Computed values

Calculations on a nearest-neighbor H_{i}–V_{Si} pair in diamond cubic silicon (charge 0, spin 1/2, about Cs symmetry, nucleus: Si with 4 Si at 2.36 Å, 5.9 Å from the atom with the most spin, mean of 2 alike) with HSE06 (remark: the isotropic part lacks core polarization) yield a ²⁹Si A-tensor principal component of least magnitude of -9.81 MHz, a median-magnitude eigenvalue of A(²⁹Si) of -10.2 MHz and a ²⁹Si A-tensor eigenvalue of greatest magnitude of -16.0 MHz.